First-principles data

Formula, Symmetry, Method, Calculated band gap with SOC [eV]
GdAu3O6, C2/c, HSE06 hybrid DFT, 2.84